First-principles data

Formula  System  Theory  Remark  Result
wurtzite AlN doped with O (6.25% of anion sites), charge-compensated by cation vacancies (2.08% of cation sites)  (0001) film at +3% biaxial strain, Al47N45O3 cell, single domain  PBEsol  the same calculation in r2SCAN+rVV10 missed its lab check  effective piezoelectric coefficient d33,f of a clamped film along the film normal 9.23 pm/V
O vacancy with added N near the amorphous HfO₂/amorphous In₂O₃ interface  0.0 Å from interface 1 on the amorphous HfO₂ side  HSE06  one site in one model  net spin moment, q = 0 1 Bohr magnetons; minimum bond length at the N atom (N–Hf bond), charge state 0 2.183 angstrom; IAO atomic charge of N for the defect in charge state 0 -0.73 e; largest local magnetic moment by Hirshfeld analysis, on N, charge state 0 0.63 Bohr magnetons
SiO₂ on (112̄0) 4H-SiC  C atom (bonded to 1 F at 1.42 Å and 3 Si at 1.85 to 1.89 Å; bonded to the added F; 0.8 Å into the 4H-SiC from the interface) at a C dangling bond (backed by three Si) with added F (charge 0; 0.2 Å into the 4H-SiC from the interface) in a stack  HSE06 ΔSCF  atoms' shifts narrowly missed their lab check; one small model of the interface  C 1s core-level shift (CLS) referenced to the same atom in the defect-free cell 1.85 eV
substrate-free Hf₀.₅Zr₀.₅O₂ film with a thickness of 6 cation layers, cut parallel to the (100) plane of the polar Pca21 crystal  polar direction c, Hf/Zr/Hf/Zr plane sequence, each surface loses 1 O and gains as many NH per 26 Å² cell  PBEsol on r²SCAN+rVV10 geometries  not checked against measurements; sensitive to the arrangement of H  vacuum-level shift on going from the negatively to the positively polarised face -0.20 eV
gaseous SnCp2  name: bis(cyclopentadienyl)tin  ωB97M-V//ωB97X-D3(BJ)  -  Sn 5p contribution to the orbital occupied by the extra electron in the rearranged anion 89 %; C 2p contribution to the orbital occupied by the extra electron in the rearranged anion 9 %; √⟨r²⟩ for the orbital holding the added electron in the rearranged anion 2.2 angstrom
amorphous multicomponent oxide with In, Ga and Zn cations in a mole ratio of 1:1:4  O atom (bonded to 4 Zn; 2.64 Å from the defect) at interstitial H (charge -1; as H on metal; nearest metals Zn at 1.7 Å, Zn at 1.8 Å, Zn at 2.4 Å, Zn at 2.6 Å and Zn at 2.6 Å)  r2SCAN  such values missed their lab check; a learned potential made the glass; usually not the lowest form at this charge  nuclear quadrupole coupling constant C_Q of ¹⁷O 3.04 MHz; quadrupole asymmetry parameter η 0.66
dissociation of Al(CH₃CH(CH₂)CH₃)2(Me-amd)* into Al(CH₃CH(CH₂)CH₃)(Me-amd)* and CH₃CH(CH₂)CH₃* on Al/Sc-terminated Al₃Sc(111)  Me-amd: N,N'-dimethylacetamidinate  rev-vdW-DF2  this method puts whole depositions too far uphill  reaction energy at infinite separation of the adsorbed species -0.35 eV
a Ge dangling bond (backed by two Si and one Ge) near the interface of SiO2 on relaxed Si0.5Ge0.5(001)  1.4 Å into the Si0.5Ge0.5 from interface 1  HSE06  one site in one model  net spin moment, q = +1 0.00 Bohr magnetons; minimum bond length at the Ge atom (Ge–Si bond), charge state +1 2.356 angstrom; IAO atomic charge of Ge for the defect in charge state +1 0.20 e